DFT results

Compound & Space group & Case & Theory & Result \\
\hline
In$_{6}$GaSb$_{2}$As$_{5}$ & R3m & - & PET-OMAD-S (machine-learned potential) & lowest optical phonon at the zone centre (negative if imaginary) 22.85 cm⁻¹; mean lattice thermal conductivity at 300 K 8.663 W/(m K); lattice thermal conductivity across the c axis at 300 K 9.255 W/(m K); lattice thermal conductivity along the c axis at 300 K 7.481 W/(m K); mean lattice thermal conductivity at 300 K with a single isotope of each element 8.690 W/(m K) \\
La3Y3Zn3AlIn2 & Imm2 & - & r²SCAN & volume 26 Å³/atom \\
pyrite-type SnO2 & Pa-3 & +1.5% shear strain between [110] and [001] & GGA-PBEsol & energy relative to the unstrained cell 0.862 meV/atom; shear stress 1.652 GPa \\
trimolybdenum phosphide & Pm$\bar{3}$n & - & HSE & bulk modulus 282 GPa \\